Computed values

an isolated Ir adatom on Ir(111) with 0.25 ML of Ge substituted into the surface layer was studied in r2SCAN+rVV10 (remark: the adatom is metastable, as it's lower once it enters or rearranges the surface; the adatom is partly embedded, or the surface buckles under it; the added element's arrangement is assumed), where its distance to the nearest Ge atom (at its lowest site) equals 2.30 Å, its height above the clean surface's outermost atom (at its lowest site) equals 1.47 Å, its Bader charge (at its lowest site) equals -0.25 e and its magnitude of its Hirshfeld spin moment (at its lowest site) equals 0.52 μB.